First-principles data

[rev-vdW-DF2//r²SCAN+rVV10] clean (100)-oriented TiN surface, reaction SiMe3(NEt2) → C7H18NSi* + H* (by C-H scission, on the surface's metal atoms; SiMe3(NEt2) = (diethylamino)trimethylsilane), 1.16 nm² cell (remark: r2SCAN+rVV10 missed its lab check on barriers): energy barrier with respect to the adsorbed state = 1.81 eV, transition-state energy relative to the separated reactants = 1.02 eV
[r²SCAN+rVV10] H-covered 4H-SiC(0001) with bilayer steps, apart from the reacting sites, reaction PH3(g) → PH2* + H* (dissociative adsorption; PH2 goes to the Si atom and H to the C atom) at an atom of a step's edge and the lower terrace's nearest (bare C and bare Si), 2.62 nm² cell (remark: this method missed its lab check on barriers): activation energy with respect to the adsorbed reactant = 0.11 eV, transition-state energy relative to the separated reactants = -1.33 eV, energy barrier of the reverse step = 2.20 eV
[HSE06-D3(BJ)//r²SCAN+rVV10] β-Si₃N₄(0001) with 6.0 OH/nm² and 6.0 NH/nm², reaction O-H* + Mo(NMe2)4 → O-Mo(NMe2)3* + HNMe2 (Mo(NMe2)4 = tetrakis(dimethylamido)molybdenum), 1.50 nm² cell (remark: r2SCAN+rVV10 missed its lab check on barriers; from a constrained structure, not a true saddle; the slab has a lower form): energy barrier with respect to the adsorbed state = 0.56 eV, transition-state energy relative to the separated reactants = -0.39 eV
[RPBE//r²SCAN+rVV10] Si(111) with a full layer of Cl, one on each top Si atom, etch step Cl2(g) → Cl (held as an anion, near the surface but with no covalent bond to it) + Cl (on its neighbour Si and the site's own Si), with the surface's Si-Si (the named bond) parted (the first reaction of Cl2 near the Si-Si back bond of (*Si)2SiCl2; once the site has reacted with 1 Cl2), 1.15 nm² cell (remark: r2SCAN+rVV10 missed its lab check on barriers; an adsorbed atom starts beneath the surface; another bond may react more easily; includes the strain of a crowded layer): reaction barrier with respect to the adsorbed reactant = 1.72 eV, transition-state energy relative to the separated reactants = 1.82 eV, Eb,rev = 1.19 eV, max_(i<j) (Ej − Ei) along the reaction path = 1.82 eV
[rev-vdW-DF2//r²SCAN+rVV10] otherwise clean Si(001)-2×1, with its top layer of Ge, reaction SiHCl* → SiCl* + H* (decomposition of an adsorbed fragment; the group's H moves to a surface Ge atom that is bonded to its site) bridging neighbouring atoms of two dimers in one row (Ge and Ge), 2.36 nm² cell (remark: r2SCAN+rVV10 missed its lab check on barriers; a state with two lone dangling bonds may have a lower, spin-polarized form): activation barrier relative to the start of the reaction pathway = 0.90 eV, energy barrier of the reverse step = 0.78 eV
[RPBE//r²SCAN+rVV10] OH-terminated α-cristobalite SiO₂(101), 4.9 single SiOH/nm², reaction O-Hf(OMe)3* + H → O-Hf(OMe)2* + MeOH (ligand's removal by a hydrogen atom; following O-H* + Hf(OMe)4 → O-Hf(OMe)3* + MeOH; the grafted Hf is bonded to one O and one OH of the surface), 1.63 nm² cell (remark: not checked against measurements): activation energy with respect to the adsorbed reactant = 0.44 eV, transition-state energy relative to the separated reactants = 0.44 eV, reverse barrier from the adsorbed products = 0.15 eV, Ea,overall incl. desorption (largest energy increase from any state to a later one) = 0.44 eV
[ωB97M-V//r²SCAN+rVV10 with a CCSD(T) cluster correction] H/Ge(110) surface, H-covered everywhere but the reaction site, reaction GeH3* → GeH* + H2(g) (elimination from an adsorbed fragment; the group's H leaves with one of its own H atoms) at two bonded surface atoms (Ge-GeH3 and Ge-H), 1.36 nm² cell (remark: not checked against measurements; a higher saddle may lie on the way; a lower path may exist; the saddle covers only part of the step; the surface rearranged as it relaxed): ΔE‡ = 1.92 eV, reverse barrier from the adsorbed products = 0.44 eV
[r²SCAN+rVV10] clean Ge₀.₈₇₅Sn₀.₁₂₅(001)-(2×1) strained to Ge (−1.9%), reaction AsH3(g) → AsH2* + H* (dissociative adsorption) at the two atoms of one dimer (bare Ge and bare Ge), 2.56 nm² cell (remark: this method missed its lab check on barriers; one random arrangement of the alloy): activation energy with respect to the adsorbed reactant = 0.71 eV, transition-state energy relative to the separated reactants = -0.08 eV, energy barrier of the reverse step = 1.64 eV
[rev-vdW-DF2//r²SCAN+rVV10] HfO₂(001) (monoclinic phase, bare surface), etch step CH3F(g) → CH3 (on 1 O) + F (on 2 Hf) (CH3F breaking its C-F bond), 1.06 nm² cell (remark: not checked against measurements; the surface is metastable, as it has a lower form): reaction barrier with respect to the adsorbed reactant = 1.15 eV, transition-state energy relative to the separated reactants = 0.41 eV, Eb,rev = 2.85 eV
[rev-vdW-DF2//r²SCAN+rVV10] amorphous Ta₂O₅ with 4.7 OH per square nanometre, following O-H* + MoF₆ → O-MoF₅* + HF, reaction MoF5* + H2 → MoHF4* + HF, 1.27 nm² cell (remark: not checked against measurements; a lower path may exist; one patch of a glass that a learned potential made; the precursor's own reaction is doubtful; the slab has a lower form): energy barrier with respect to the adsorbed state = 1.45 eV, transition-state energy relative to the separated reactants = 1.36 eV
[optB88-vdW//r²SCAN+rVV10] bare Ru(0001) slab, reaction Hf(NMe2)4 → Hf(NMe2)3* + NMe2* (Hf(NMe2)4 = tetrakis(dimethylamido)hafnium) at a full inhibitor layer of CF3COOH (bound by CF3COOH → C2O2F3* + ½ H2; 6.3 per nm²), less one molecule per cell,, 1.57 nm² cell (remark: not checked against measurements; the adsorbed precursor is ionized, so this holds only at about one per cell; the inhibitors move aside, over an unknown barrier): energy barrier with respect to the adsorbed state = 2.12 eV
[r²SCAN on r²SCAN+rVV10 geometries] ZrSiO₄ glass, reaction Zr-O + H2O → Zr-OH + H-O of one molecule with one Zr-O bond, at one 2.23 Å bond picked as typical, with the attacked Zr bonded to 7 O, and the leaving O to 4 Zr at angles of 97°, 109° and 140° to the bond (remark: barely checked against measurements; a learned potential made the glass; other bonds change too; probably about 0.2 eV too low, to judge by coupled cluster on molecules; the search is unsure in glasses with a metal; includes the molecule's move from another atom, where it may react more easily; the attacked bond doesn't fully break): activation energy Ea from the lowest-energy pre-reaction state at the bond = 1.77 eV
[rev-vdW-DF2//r²SCAN+rVV10] OH-covered amorphous InGaZnO₄ (6.9 nm⁻²), etch step *In + *OH + HF(g) + NH3(g) → *In-F + H2O(g) + NH3(g) (HF turning OH into H2O, with NH3 as the proton's relay, with its F going to In), 1.16 nm² cell (remark: not checked against measurements; a barrierless path may exist; a higher saddle may lie on the way; one patch of a glass that a learned potential made; the saddle covers only a later part of the step; the surface is metastable, as it has a lower form): Ea from the initial state of the path = 0.05 eV, transition-state energy relative to the separated reactants = -1.56 eV
[r²SCAN+rVV10] NiO(100) at zero adsorbate coverage, etch step Br2(g) → 2 Br (each on 1 Ni) (Br2 breaking its Br-Br bond), 1.38 nm² cell (remark: not checked against measurements; no Hubbard U; no saddle was found): Ea from the initial state of the path = 0.00 eV
[r²SCAN+rVV10] Hf₂Si₂O₅N₂ glass, reaction Hf-N + NH3 → Hf-NH2 + H-N of one molecule with one Hf-N bond, at one 2.01 Å bond picked for a low transition state and for a low product, with the attacked Hf bonded to 4 O and 2 N, and the leaving N to 2 Si and 1 Hf at angles of 121° and 138° to the bond (remark: barely checked against measurements; a learned potential made the glass; other bonds change too; probably about 0.2 eV too low, to judge by coupled cluster on molecules; the search is unsure in glasses with a metal; includes the molecule's move from another atom, where it may react more easily; the attacked bond doesn't fully break; a higher saddle may lie on the way): activation energy Ea from the lowest-energy pre-reaction state at the bond = 1.17 eV
[rev-vdW-DF2//r²SCAN+rVV10] AlN(0001) with 75% of the surface Al atoms bearing NH₂ and 25% bearing NH₃, reaction N-H* + MoOCl4 → N-MoCl4(OH)*, 1.00 nm² cell (remark: r2SCAN+rVV10 missed its lab check on barriers; an electron probably moves on adsorption; other bonds change too; the adsorbed molecule is an ion; the polar slab has an unscreened field): energy barrier with respect to the adsorbed state = 1.20 eV
[ωB97M-V//r²SCAN+rVV10] fluorinated monoclinic ZrO2(-111), with 18.0 F per nm², ligand transfer F* + Hacac → acac* + HF, which hands acac to a top Zr atom (originally bonded to 5 F and 3 O), 1.33 nm² cell (remark: r2SCAN+rVV10 missed its lab check on barriers; the barrier may be largely the molecule's release from another site; the starting site has a lower form; the surface is metastable, as it has a lower form): reaction barrier with respect to the adsorbed reactant = 0.98 eV, transition-state energy relative to the separated reactants = -0.41 eV
[rev-vdW-DF2 on r²SCAN+rVV10 geometries] amorphous LaAlO3, reaction La-O + H2O → La-OH + H-O of one molecule with one La-O bond, at one 2.5 Å bond picked as typical, with the attacked La bonded to 8 O, and the leaving O to 1 Al and 3 La at angles of 92°, 98° and 104° to the bond (remark: barely checked against measurements; a learned potential made the glass; other bonds change too; probably about 0.2 eV too low, to judge by coupled cluster on molecules; the search is unsure in glasses with a metal; includes the molecule's move from another atom, where it may react more easily; the attacked bond doesn't fully break; a higher saddle may lie on the way): activation energy Ea from the lowest-energy pre-reaction state at the bond = 0.96 eV
[RPBE//r²SCAN+rVV10] bare Cu(111), reaction tBuCOOH → O2CtBu* + H* (by O-H scission; tBuCOOH = pivalic acid), 0.88 nm² cell (remark: r2SCAN+rVV10 missed its lab check on barriers): energy barrier with respect to the adsorbed state = 0.96 eV, transition-state energy relative to the separated reactants = 1.23 eV
[rev-vdW-DF2//r²SCAN+rVV10] H-terminated Si(001)-(2×1) apart from the reaction site, with one subsurface Sb atom directly below the reaction site, reaction Si2H6(g) → SiH3* + SiH3* (dissociative adsorption) at the two atoms of one dimer (bare Si and bare Si), 2.36 nm² cell (remark: r2SCAN+rVV10 missed its lab check on barriers; a lower path may exist): activation energy with respect to the adsorbed reactant = 1.32 eV, transition-state energy relative to the separated reactants = 0.89 eV, energy barrier of the reverse step = 2.54 eV, ΔE‡_overall, largest rise from any state to a subsequent one = 1.32 eV
[r²SCAN+rVV10] bare bixbyite Y2O3(111), ligand transfer O* + Hacac → O-H* + acac*, which hands acac to a top Y atom (originally bonded to 5 O), 1.94 nm² cell (remark: not checked against measurements; a lower path may exist): reaction barrier with respect to the adsorbed reactant = 0.16 eV, transition-state energy relative to the separated reactants = -1.50 eV, Eb,rev = 1.08 eV
[rev-vdW-DF2//r²SCAN+rVV10] bare Mo(110), etch step CH3Cl(g) → CH3 (on 3 Mo) + Cl (on 3 Mo) (CH3Cl breaking its C-Cl bond), 1.12 nm² cell (remark: not checked against measurements; its electronic state is in doubt): reaction barrier with respect to the adsorbed reactant = 0.19 eV, transition-state energy relative to the separated reactants = -0.52 eV, Eb,rev = 2.74 eV
[r²SCAN+rVV10] α-AlF₃(011̄2) with a single AlF₃ ad-unit, ligand transfer F* + HCl → Cl* + HF, which hands Cl to the added Al atom (originally bonded to 5 F), 1.92 nm² cell (remark: this method missed its lab check on barriers; a higher saddle may lie on the way; the barrier may be largely the molecule's release from another site): reaction barrier with respect to the adsorbed reactant = 1.62 eV, transition-state energy relative to the separated reactants = 0.54 eV, reverse barrier from the adsorbed products = 0.48 eV
[rev-vdW-DF2//r²SCAN+rVV10] OH-covered Cu₂O(100) (5.6 bridging OH per nm²), a model for native Cu oxide, reaction C2H3O2* + H2O → AcOH + OH* at a full inhibitor layer of acetic acid (bound by AcOH + OH* → C2H3O2* + H2O; 5.6 per nm²), 1.43 nm² cell (remark: r2SCAN+rVV10 missed its lab check on layers' densities and losses; the reference surface relaxed to a lower form; the top comes before the co-reactant splits): energy barrier with respect to the adsorbed state = 0.83 eV, transition-state energy relative to the separated reactants = 0.50 eV